{"compound": "zinc-blende GeSi", "space_group": "F-43m", "system": "Er on Si's site", "method": "HSE06 hybrid DFT", "distance from the Er atom to its nearest neighbour, Ge (charge +1) [Å]": 2.69, "displacement of the Er atom from the lattice site (charge +1) [Å]": 1.04, "distance from the Er atom to its nearest neighbour, Ge (charge 0) [Å]": 2.69, "displacement of the Er atom from the lattice site (charge 0) [Å]": 0.99, "distance from the Er atom to its nearest neighbour, Ge (charge -1) [Å]": 2.75, "displacement of the Er atom from the lattice site (charge -1) [Å]": 1.05}
{"compound": "monoclinic Ga₂O₃", "system": "Zn dopant on a Ga site, charge 0, spin 1/2, on the Ga site with 4 O at a mean 1.84 Å, about Cs symmetry, nucleus: Ga with 4 O at 1.83 to 1.87 Å, 4.43 Å from the atom with the most spin, mean of 2 alike", "method": "DD-PBE0 on HSE06 geometries", "remark": "the isotropic part lacks core polarization", "isotropic ⁶⁹Ga hyperfine coupling a [MHz]": -2.79, "axial ⁶⁹Ga hyperfine coupling b (A∥ = a + 2b) [MHz]": 0.75}
{"compound": "fluorinated (110) facet of rutile-phase TiO₂ bearing 5.2 terminally bonded and 5.2 bridge-bonded fluorine atoms per nm²", "system": "etch step *TiF2 + *O + HF(g) + HF(g) → *TiF2-F + *O-H + HF(g) (HF splitting its H-F bond over TiF2 and O, with a second HF as the proton's relay), Ti–O = 1.86/1.90/1.90/2.02 Å and Ti–F = 1.97/1.97 Å for one Ti of the site before the step, 1.15 nm² supercell", "method": "transition-state theory on r2SCAN+rVV10", "remark": "not checked against measurements; sensitive to the slab's thickness; the surface is metastable, as it has a lower form", "log10 of the rate constant of crossing the barrier in s⁻¹ (from the adsorbed state, 25 °C)": -5.4, "log10 of the rate constant of crossing the barrier in s⁻¹ (from the adsorbed state, 250 °C)": 1.3, "log10 of the rate constant of crossing the barrier in s⁻¹ (from the adsorbed state, 600 °C)": 4.7}
{"compound": "α-cristobalite SiO2(101) with 4.9 single silanols per nm²", "system": "band of the Si-O stretch of OH bonded to Si (mixed with the bend of OH bonded to Si; motion of the slab's own bonds; 4 modes per cell) at the reacting site before the step O-H* + Ru(EtCp)(dmpd) → O-Ru(EtCp)* + Hdmpd (dmpd = 2,4-dimethylpentadienyl), 1.6 nm² cell", "method": "DFT (PBEsol)", "mean length of the stretching bonds [Å]": 1.641}
{"compound": "zinc-blende InSb", "space_group": "F-43m", "system": "interstitial Cr", "method": "r2SCAN+rVV10 with HSE06 band edges", "remark": "a lower state may be missing; a further charge may be stable; this method missed its lab check", "highest stable charge [e]": 1, "lowest stable charge [e]": 0.00}
{"compound": "β-Si₃N₄", "space_group": "P6₃/m", "system": "defect pair of a Ti dopant on a Si site and a N monovacancy, charge -3, spin 1, on the N site with 3 Si at a mean 1.74 Å, about Cs symmetry, nucleus: Ti with 3 N at 2.02 to 2.11 Å and 2 Si at 2.48 Å, part of the defect and with the most spin", "method": "r2SCAN on HSE06 geometries", "remark": "transition-metal guests' couplings missed their lab check; the ground state is unsure; the orbital term is left out, and may be large; in a test radical the isotropic part was over 25% off the all-electron value", "axial ⁴⁷Ti hyperfine coupling b (A∥ = a + 2b) [MHz]": -4.46}
{"compound": "Fe", "space_group": "Im-3m", "system": "[111] tensile deformation with full transverse and shear relaxation", "method": "DFT (PBEsol)", "remark": "this method missed its lab check; functionals differ widely for this metal; in PBEsol an instability sets in before the peak", "ideal tensile strength (first peak of the true stress) [GPa]": 32.8, "ratio of the ideal strength to the Young's modulus": 0.098}
{"compound": "tetragonal-phase HfO₂ with space group P42/nmc", "system": "polar-phase (001) in-plane lattice, ε_∥ = -1%, this phase in its lowest-energy epitaxial orientation", "method": "r2SCAN meta-GGA", "remark": "not checked against measurements", "mean optical permittivity": 4.75}